Calculations on Zr$_{2}$NbPt$_{9}$ in P4/mmm with r2SCAN yield an a of 4.001 Å and a unit-cell parameter c of 12.05 Å.